First-principles data

According to DFT (PBE), cubic ZrO2 in Fm-3m (at 10 GPa) has a harmonic average of the effective mass of holes over crystal directions of 0.706 m₀.

According to DFT (PBEsol), monoclinic GaAlO3 (uniaxially strained by -1.5% along [010]) has a harmonic average of the effective mass of holes over crystal directions of 4.103 m₀.

At the DFT (PBEsol) level, Ba2SrTi3O9 in P4mm shows a harmonic average of the effective mass of holes over crystal directions of 1.225 m₀.

According to DFT-LDA, SnGe2O6 in #21 (remark: doubtful) has a harmonic average of the effective mass of holes over crystal directions of 3.387 m₀.